Simulation summary

PBE+D4 run on SrZnAlSi2 in P3m1, (11-20) surface, 6.2 Å film finished: theoretical band gap = 0.00 eV
GGA-PBEsol run on CaMnSn in P4/nmm, (100) face, 4.4 Å film (remark: not the ground state) finished: average nearest-neighbor distance = 2.766 Å, film thickness (nucleus to nucleus) = 2.204 Å, minimum distance between any two atoms = 2.666 Å